Computed values

Crystal	Space group	Theory	Result
C12H12N2O2	P21/c, no. 14	r2SCAN+rVV10	C46 2.0 GPa
TiSnBi intermetallic	Fddd, no. 70	r2SCAN meta-GGA	formation energy per atom -0.2 eV per atom
Mg6Sn2Ge	Immm	r2SCAN meta-GGA	bulk modulus B0 49 GPa
CrPd12Cu3	P4/mmm	r2SCAN meta-GGA	formation energy per atom -0.1 eV per atom
CoNi9Zn2	P4/mmm	r2SCAN meta-GGA	DOS at the Fermi level 0.62 per eV per atom
SrY2Se3	Immm	HSE06 hybrid DFT	theoretical energy band gap 0.0 eV
CsKSn2Bi2 intermetallic	P3m1, no. 156	r2SCAN+rVV10	VB1–VB2 splitting 0.59 eV
Nb2O2F3	C2/c, no. 15	r2SCAN meta-GGA	separation of the two highest valence bands in the VBM spin channel 0.00 eV
Sr3Al2ZrO9	P-3m1	r2SCAN meta-GGA	ε2^inter(3 eV) 0.30; ε2^inter(5 eV) 0.01
LaRhAl6 intermetallic	P4/mmm, no. 123	r2SCAN meta-GGA	La-5d N(EF) per eV per La atom 0.37; La-4f N(EF) per eV per La atom 0.091; Rh-4d N(EF) per eV per Rh atom 0.23; Al-3p N(EF) per eV per Al atom 0.22
iron tantalum telluride FeTaTe2	P21/c, no. 14	r2SCAN+rVV10	number of 3d electrons per iron atom in filled states 6.8; centroid of the occupied Fe 3d PDOS (EF = 0) -2.65 eV; number of 5d electrons per tantalum atom in filled states 4.2; centroid of the occupied Ta 5d PDOS (EF = 0) -2.75 eV; number of 5s electrons per tellurium atom in filled states 1.8; centroid of the occupied Te 5s PDOS (EF = 0) -11.91 eV
Sc2Pd3In2 intermetallic	R-3m, no. 166	r2SCAN meta-GGA	formation energy per atom -0.8 eV per atom
copper platinum fluoride CuPtF6	Cc, no. 9	r2SCAN meta-GGA	formation energy per atom -1.7 eV per atom
strontium vanadium ruthenium arsenide SrVRuAs2	I-4m2, no. 119	r2SCAN meta-GGA	C11 117 GPa; C12 54.0 GPa; C13 63.7 GPa; C33 96.8 GPa; C44 21.5 GPa; C66 34.6 GPa
Ag3Zn intermetallic	C2/m, no. 12	r2SCAN meta-GGA	distance between the nearest silver and zinc atoms 2.75 Å
Rb3LaNp2O9	P-3m1	r2SCAN meta-GGA	total magnetic moment per atom 0.0 Bohr magnetons per atom